First-principles data

α-cristobalite SiO2(101) with 4.9 Si-H per nm², etch step (*O)3SiH + HF(g) + NH3(g) → (*O)2SiHF + *OH + NH3(g) (HF breaking the Si-O back bond, with NH3 as the proton's relay), 1.63 nm² cell / r2SCAN+rVV10 (remark: the saddle covers only a later part of the step) / zero-point correction to the activation barrier (from the adsorbed state) -0.02 eV / zero-point correction to the transition-state energy (relative to the separated reactants) 0.13 eV
Si(111):H with one H per top Si, etch step (*Si)SiH2Cl + HF(g) → *SiH + SiH2ClF(g) (HF breaking the last Si-Si back bond), 1.15 nm² cell / r2SCAN+rVV10 / zero-point correction to the activation barrier (from the adsorbed state) -0.10 eV / zero-point correction to the transition-state energy (relative to the separated reactants) -0.05 eV / zero-point correction to the adsorption energy before reaction 0.05 eV / zero-point correction to the reaction energy (from the separated reactants to the separated products) 0.02 eV